Calculations on the band of the Si-O stretch of OH bonded to Hf and Si (mixed with the motion of the slab's own bonds; one mode per cell) at the reacting site after the step O-HfCl3* + NH3 → O-HfCl2(NH2)* + HCl (earlier: HfCl4 binds at O-H and loses Cl as HCl) on alpha-cristobalite SiO2 (101) surface carrying 4.9 × 10¹⁴ single silanols/cm² (computational cell 1.6 nm² in area) with DFT-PBEsol (remark: the product may have lower forms) yield a mean internuclear distance r of the bonds taking part in the stretch of 1.680 Å.
Calculations on the band of the symmetric Si-B stretch of BH2 bonded to two Si (mixed with the motion of the slab's own bonds; one mode per cell) at the reacting site after the step B2H6(g) → BH3* + BH3(g) (at the two atoms of one dimer (bare Si and bare Si)) on (001) face of silicon (2×1 structure, rest of the surface covered with H) (computational cell 2.4 nm² in area) with r²SCAN+rVV10 (remark: the product may have lower forms) yield a mean internuclear distance r of the bonds taking part in the stretch of 2.059 Å, a Cartesian interatomic force constant along the bond of 7.5 eV/Å² and a contrib. of named motion to band of 67 %.